DFT results

| Formula | Space group | Case | Functional | Remark | Result | lab value |
|---|---|---|---|---|---|---|
| CoAl7 | P2/m | (110) face, slab thickness = 9.6 Å | DFT-r2SCAN | - | E_vac − EF 4.1 eV | - |
| ordered In0.2Al0.8P0.6As0.4 | Cm | carbon replacing phosphorus (next to 4 Al), 1 out of 9 | DFT-PBE | - | unit-cell edge length a 6.842 angstrom; cell length b 3.954 angstrom; cell length c 16.54 angstrom; mean dopant–neighbour distance over the 4 closest atoms 2.033 angstrom; volume change per atom -3.501 % | - |
| ordered Sn0.0625Ge0.0625Si0.875 | P-4m2 | neutral silicon-site vacancy (site 1 of 4), 32-atom supercell | DFT-r2SCAN | doubtful: the moment doesn't fit the electron count, so bands are partly filled on this k-mesh | cell spin magnetic moment 0.999 μ_B; maximum atom-resolved spin moment 0.198 μ_B | - |
| Hf3GeSi4O16 | P1 | - | DFT-PBEsol | doubtful: the cell and its end members may not have kept one structure | alloy formation enthalpy from the P21 parent compounds HfSiO4 and GeSiO4 -11.65 meV per atom | - |
| InTe | R3m | two-dimensional crystal, 2-layer stack | PBE+D3(BJ) | - | average nearest-neighbor distance 2.815 angstrom; geometric thickness (center to center of the outermost atoms) 14.29 angstrom; average layer-to-layer distance 8.704 angstrom | - |
| ordered WGe0.25Si1.75 | Amm2 | indium replacing silicon (site 1 of 5), 1 out of 21 | DFT-r2SCAN | - | unit-cell edge length a 9.164 angstrom; cell length b 4.585 angstrom; cell length c 7.924 angstrom; mean dopant–neighbour distance over the 10 closest atoms 2.712 angstrom; volume change per atom 1.863 % | - |
| Nb3V | Pmma | (100) face, slab thickness = 9.6 Å | DFT-PBE | doubtful: it includes the strain energy of another functional's geometry | specific surface energy 2.3 J m-2 | - |
| TiZrCN | P4mm | chlorine replacing carbon (next to 5 Ti and 1 Zr), 1 out of 8 | DFT-r2SCAN | - | substitutional energy 1.0 eV | - |
| W4PS5Se2 | Cm | middle pair | PBE+D3(BJ) | - | shortest P···P pair distance d_min 4.550 angstrom | - |
| LiSc | P4/mmm | - | DFT-PBEsol | - | volume 21 Å³/atom | - |
| CaZn2Sb2 | P-3m1 | tin replacing antimony, 1 out of 12 | DFT-PBEsol | - | unit-cell edge length a 4.404 angstrom; cell length c 7.369 angstrom; mean dopant–neighbour distance over the 4 closest atoms 2.645 angstrom; volume change per atom -0.315 % | - |
| Cu2SSe | P3m1 | - | PET-MAD-S 1.6 (machine-learned potential) | - | elastic stiffness c44 14.23 GPa | - |
| GeBi2Te4 | R3m | two-dimensional crystal, 1 ML | rSCAN | - | calculated minimum vertical band gap 0.761 eV | bulk GeBi2Te4 (R-3m): band gap 0.2 eV (0 K) |
| ordered PtGe0.5Si0.5 | Pm | neutral silicon self-interstitial, 32-atom supercell, referenced to the pure elements | optB88-vdW | doubtful: it includes the strain energy of another functional's geometry | E_form 4.1 eV | - |
| CsBi2 | Fd-3m | - | r2SCAN+D3(BJ) | doubtful | electronic density of states near the Fermi level (within about 0.4 eV) 0.583 states/eV per atom | - |
| In3PAs2 | P3m1 | (11-20) face, slab thickness = 4.3 Å | PET-OMat-S (machine-learned potential) | - | specific surface energy 0.4 J m-2 | - |
| 1T-TaS2 | - | two-dimensional crystal, 4-layer stack | optB88-vdW | - | cleaving energy 0.6 J m-2 | - |
| ordered Zr0.5Ti0.5PtSi | Pmn21 | (100) face, slab thickness = 5.8 Å | DFT-PBEsol | - | E_vac − EF 4.5 eV | - |
| ordered In0.5Ga0.5S0.25Se0.75 | Cm | - | PET-OMat-S+D3(BJ) (machine-learned potential) | - | bulk modulus 29 GPa | - |
| reidite (ZrSiO4) | - | (001) face, slab thickness = 13.1 Å | DFT-PBEsol | - | calculated VBM–CBM gap 4.1 eV | bulk ZrSiO4 (amorphous): band gap 6.0 eV |
| GaSe | P-6m2 | sheet, 3 layers | PBE+D3(BJ) | - | average nearest-neighbor distance 2.461 angstrom; geometric thickness (center to center of the outermost atoms) 20.67 angstrom; average layer-to-layer distance 7.930 angstrom | - |
| AgBiSCl2 | Cmcm | - | DFT-PBE | - | calculated VBM–CBM gap 1.1 eV | - |
| CsCl-type FeRh | - | (110) face, slab thickness = 8.4 Å | SevenNet-0 (machine-learned potential) | - | specific surface energy 1.5 J m-2 | - |
| Zr4PtZn | - | slab cut parallel to the (100) plane, ~11 Å thick ({001} of the parent tetragonal lattice), outermost Zr replaced by Hf | DFT-PBEsol | - | electronic density of states near the Fermi level (within about 0.2 eV) 1.194 states/eV per atom | - |
| ordered GaTe0.25Se0.75 | P2/m | two-dimensional crystal, 1 ML | PBE+rVV10L | doubtful | electron affinity 3.8 eV | - |
| Sn2GeSeTe2 | P3m1 | - | DFT-PBEsol | - | bulk modulus 43 GPa | - |
| ZrTaIr2Si2 | Pmn21 | - | DFT-r2SCAN | - | electronic density of states near the Fermi level (within about 0.4 eV) 0.442 states/eV per atom | - |
| HfZr3O8 | Amm2 | Ta substituting for Zr (site 1 of 2), 1 in 6 | DFT-PBE | - | unit-cell edge length a 3.621 angstrom; cell length b 7.220 angstrom; cell length c 10.47 angstrom; mean dopant–neighbour distance over the 4 closest atoms 2.004 angstrom; volume change per atom -0.672 % | - |
| LuScAu2Sn2 | P-4m2 | - | DFT-PBE | - | crystal density 9.890 g/cm3; average nearest-neighbor distance 2.844 angstrom; mean Sc–neighbor distance (4 nearest neighbors) 2.826 angstrom; mean Lu–neighbor distance (4 nearest neighbors) 2.879 angstrom | - |
| HfSn2Se6 | C2/m | - | PET-OMat-S+D3(BJ) (machine-learned potential) | without LO-TO splitting | highest Γ-point phonon frequency 237 1/cm | - |
| WAsBr | - | tellurium replacing arsenic in a sheet, biaxially strained in plane by +2%, doped at 1 in 12 | DFT-PBEsol | doubtful | E_vac − EF 5.0 eV | - |
| HfSiO4 | I41/amd | zirconium replacing hafnium, 1 out of 6 | DFT (LDA) | doubtful | substitutional energy 0.1 eV | - |